Computed values

Crystal  Space group  System  Method  Result
rhombohedral BiSbTe₃  R3m  -  r²SCAN+rVV10  theoretical E_gap 0.48 eV
trigonal BaCaMgP₂  P3m1  -  TASK  TASK-calculated energy separation between the lowest direct gap and the fundamental gap 0.12 eV
trigonal Mg₂CdO₃  P3̄m1  -  DFT (PBEsol)  incompressibility 151 GPa
V2BC  Cmcm  (111) surface  DFT (PBEsol)  specific surface energy 2.56 J m-2